formula; symmetry; case; theory; remark; result
Mo(110) (clean surface); -; C atom (bonded to H and 2 C, and to 2 Mo of the surface) of intact adsorbed NiCp2, θ = 0.89 nm⁻²; RPBE ΔSCF on r2SCAN+rVV10 geometries; "its lab check passed, but had no case like this; partly dissociated, with a bond stretched by over 18%; at best metastable, as a reacted form is lower"; binding energy of the C 1s photoemission line (zero at the Fermi level, calibrated using one measured line) 284.14 eV
a-In-Ga-O (cation ratio In:Ga = 1:5); -; O atom (bonded to 3 Ga at 1.84 to 1.97 Å), sample 8, generated by quenching, no defect introduced; r²SCAN; "such values missed their lab check; a learned potential made the glass"; "¹⁷O quadrupolar coupling constant C_Q 7.02 MHz; electric-field-gradient (EFG) asymmetry η 0.02"
4H-SiC; -; (Sc_Si + Si_C) complex, 4H, q = +1, Si site (4 × C at 1.88–1.89 Å) + C site (4 × Si at 1.88–1.90 Å); r²SCAN; such values missed their lab check; "initial-state C 1s core-level binding energy shift relative to the pristine crystal for an atom 3.2 Å from the defect center (higher value of 2 inequivalent site types at that distance) 0.65 eV; initial-state ΔE_B(C 1s) w.r.t. perfect crystal (avg. of 2 atoms at r = 3.4 Å from defect center, lower-valued of 2 site types at this r) 0.51 eV; initial-state C 1s core-level binding energy shift relative to the pristine crystal for an atom 3.4 Å from the defect center (higher value of 2 inequivalent site types at that distance) 0.98 eV"
zinc-blende AlP; F-43m; Re on Al's site; HSE06; -; "Re–P nearest-neighbour bond length for charge +2 2.30 Å; off-centre displacement of the Re atom at charge +2 0.05 Å; Re–P nearest-neighbour bond length for charge +1 2.31 Å; off-centre displacement of the Re atom at charge +1 0.03 Å; Re–P nearest-neighbour bond length for charge 0 2.31 Å; off-centre displacement of the Re atom at charge 0 0.01 Å"